We ran r²SCAN+rVV10 on the etch step (*O)2Si(OH)2 + H2O(g) + H2O(g) → (*O)Si(OH)3 + *OH + H2O(g) (H2O breaking the Si-O back bond, with a second H2O as the proton's relay) on α-quartz SiO₂(0001) surface with 9.7 geminal OH groups per nm² (1.44 nm² cell) and found that its equilibrium length of the product's new Si-O bond is 1.65 Å and its equilibrium length of the product's new O-H bond is 0.97 Å.